With r²SCAN+rVV10, we obtain for a Hf atom (in Cl3HHfLaO2; bonded to O and 3 Cl, and to O of the surface) of the adsorbed product of the step La-O-H* + HfCl4 → La-O-HfCl3* + HCl (earlier: LaCp3 binds at O-H and loses Cp as CpH, then H2O replaces the grafted group's Cp with OH, releasing CpH (twice)) on (101)-oriented α-cristobalite SiO2 with a single-silanol surface concentration of 4.9 × 10¹⁴ cm⁻² (0.61 nm⁻² coverage) (remark: the product may have lower forms) a bonded Hf–O distance of 1.83 Å, a distance from Hf to its nearest bonded Cl neighbour of 2.36 Å, a maximum bond distance r_max(Hf–Cl) of 2.46 Å, an adsorbate–surface Hf–O bond length of 2.35 Å and a vertical offset Δz from the highest non-H atom of the pre-adsorption surface of 1.6 Å.